Calculated properties

DFT (r2SCAN) run on amorphous InGaZnO4 with a low mass density of 4.75 g cm⁻³, In atom (with a share of the trapped electrons; neighbours O at 2.13 and 2.19 Å; nearest metal Zn at 3.25 Å; 3.08 Å from the defect) at an O vacancy holding one H (charge -1; as H on metal; the missing O was bonded to 2 In and 1 Ga; nearest metals Ga at 1.9 Å, In at 2.0 Å, In at 3.1 Å, Zn at 3.1 Å and In at 3.8 Å) (remark: not checked against measurements; a learned potential made the glass; it may ionize in a larger cell; metals trap two of the electrons, and in HSE06 such forms are almost never as stable as charge +1; without the cell's charged background, about 0.2 eV higher per unit of positive charge; with the core hole its sign may differ) finished: initial-state In 1s core-level binding energy shift relative to the In average in the defect-free film = -0.51 eV, In 1s BE shift (initial state only, same atom, defective minus pristine) = -0.36 eV